ThCl4 (I41/amd), (110) surface, 14.9 Å film; PBEsol; VBM depth below vacuum: 8.16 eV
lithium aluminium oxide(001) slab (P41212, #92), d_slab = 7.8 Å; PW91; VBM depth below vacuum: 6.35 eV